Relaxed structures from a DFT study of the aqueous oxidation of the Si-H bond of Si(SiH3)F2-H (a cluster model of silicon) by ClO⁻; 3 further explicit waters, multistep oxidation

They can include metastable forms and fragments. Learned potentials proposed many of the starting structures.

The reactants' complex (1 Cl, 2 F, 10 H, 4 O and 2 Si atoms, charge -1, singlet), relaxed in B3LYP-D4 in a continuum of water:
19
pbc="F F F"
F -2.768 -1.684 0.221
Si -1.631 -0.824 -0.607
F -2.446 -0.563 -1.999
Si 0.116 -2.335 -0.955
H -1.6 0.442 0.133
O 1.276 1.136 0.485
Cl 2.973 1.045 0.443
O 0.462 3.513 1.342
O 0.169 0.582 -1.815
O 0.228 -0.904 1.846
H 1.448 -1.76 -0.669
H -0.086 -3.547 -0.118
H 0.081 -2.758 -2.383
H 0.338 3.424 2.298
H 0.79 2.616 1.042
H -0.263 1.388 -2.138
H 0.658 0.86 -0.977
H 0.652 -0.127 1.381
H -0.395 -0.505 2.472

The products' complex (1 Cl, 2 F, 10 H, 4 O and 2 Si atoms, charge -1, singlet), relaxed in B3LYP-D4 in a continuum of water:
19
pbc="F F F"
F -0.957 1.515 1.025
Si -1.635 0.733 -0.224
F -2.768 1.809 -0.667
Si -2.679 -1.247 0.427
H 0.029 -0.012 -1.653
O -0.63 0.717 -1.491
Cl 1.423 -1.469 -2.04
O 1.905 0.935 1.677
O 3.128 0.869 -0.793
O 0.28 -1.233 0.911
H -4.121 -1.154 0.071
H -2.568 -1.432 1.893
H -2.09 -2.393 -0.302
H 2.36 0.986 0.8
H 1.179 1.575 1.613
H 2.632 0.146 -1.246
H 2.949 1.66 -1.323
H 0.869 -0.529 1.265
H 0.695 -1.475 0.056

An intermediate (1 Cl, 2 F, 10 H, 4 O and 2 Si atoms, charge -1, singlet), relaxed in B3LYP-D4 in a continuum of water:
19
pbc="F F F"
F 0.502 -1.072 1.643
Si 0.05 -1.896 0.132
F -0.379 -2.722 -1.356
Si -2.076 -0.878 0.207
H 0.31 -3.2 0.798
O 0.495 2.582 -2.21
Cl -0.909 1.613 -2.184
O 0.598 1.586 2.109
O 1.37 -1.139 -0.624
O 1.903 1.517 -0.331
H -3.034 -1.785 0.91
H -2.666 -0.628 -1.141
H -2.11 0.414 0.949
H -0.3 1.938 2.019
H 0.495 0.612 2.007
H 1.442 -1.369 -1.562
H 1.77 0.541 -0.444
H 1.067 2.183 -1.46
H 1.473 1.702 0.537

An intermediate (1 Cl, 2 F, 10 H, 4 O and 2 Si atoms, charge -1, singlet), relaxed in B3LYP-D4 in a continuum of water:
19
pbc="F F F"
F -0.541 -1.628 1.23
Si -1.358 -1.427 -0.208
F -0.677 -2.879 -0.837
Si -0.324 -0.263 -1.996
H -2.715 -2.018 -0.14
O -1.966 0.217 0.286
Cl -3.088 0.305 1.611
O 2.352 1.389 0.36
O -0.194 2.267 0.871
O 2.288 -1.2 1.369
H -0.404 1.22 -1.978
H -0.96 -0.726 -3.263
H 1.115 -0.639 -2.066
H 1.433 1.726 0.512
H 2.471 1.412 -0.602
H 2.329 -0.292 0.989
H -0.824 1.536 0.669
H 1.339 -1.414 1.367
H -0.279 2.416 1.825

An intermediate (1 Cl, 2 F, 10 H, 4 O and 2 Si atoms, charge -1, singlet), relaxed in B3LYP-D4 in a continuum of water:
19
pbc="F F F"
F -2.617 -2.421 0.299
Si -1.444 -1.24 -0.168
F -1.496 -0.553 1.339
Si 0.115 -2.962 -0.541
H -2.371 -0.637 -1.152
O 1.849 0.268 0.664
Cl 3.199 0.355 -0.369
O 1.077 2.74 1.358
O -0.913 2.651 -0.508
O -0.185 0.062 -0.687
H 1.457 -2.517 -1.002
H 0.303 -3.749 0.711
H -0.42 -3.904 -1.565
H 1.792 3.368 1.177
H 1.448 1.84 1.13
H -1.768 2.772 -0.067
H -0.232 2.807 0.196
H -0.541 0.994 -0.703
H 0.746 0.126 -0.111
